DFT results

According to rev-vdW-DF2, bromine adatom on Si-terminated NbSi₂(101̄2) bearing 15.6 preadsorbed Si atoms per square nanometre (1.53 nm² cell) (remark: the surface itself rearranges; the layer rearranges into a lower form than its reference; an adsorbed state may be short-lived; the layer has a lower arrangement that the search missed; the layer is metastable) has a shortest bond from adsorbate Br to surface Si of 2.28 Å.